DFT results

F diffusion along the coincidence interface of Ir(111) with Ta-terminated WC-type TaN(0001), matched at 16:13 surface cells, rotated by 13.9°, TaN strained by 2.7% and 2.7%; RPBE (remark: the same calculation in r2SCAN missed its lab check; an idealized interface; metastable, as the host can rebuild around the defect); vacancy-mediated migration barrier of substitutional F on Ir sites along [-101], as an F–vacancy pair 2.62 eV; vacancy-mediated migration barrier of substitutional F on Ir sites along [1-21], as an F–vacancy pair 2.62 eV